amorphous SiO₂ surface with an OH density of 4.1 nm⁻², reaction [C6H4N3]* + Ru(EtCp)2 → EtCp* + [C6H4N3]Ru(EtCp) (Ru(EtCp)2 = bis(ethylcyclopentadienyl)ruthenium) at a full inhibitor layer of benzotriazole (bound by benzotriazole + OH* → C6H4N3* + H2O; 2.1 per nm²), 1.45 nm² supercell, gas pressure 10 Pa; transition-state theory on ωB97M-V//r2SCAN+rVV10 (remark: not checked against measurements; a higher saddle may lie on the way; from a constrained structure, not a true saddle; one patch of a glass that a learned potential made; the slab has a lower form; with estimated vibrations); log10 of net reaction events per site per second at 150 °C, disregarding competing reactions -46.1; log10 of net reaction events per site per second at 250 °C, disregarding competing reactions -38.0; log10 of net reaction events per site per second at 350 °C, disregarding competing reactions -32.4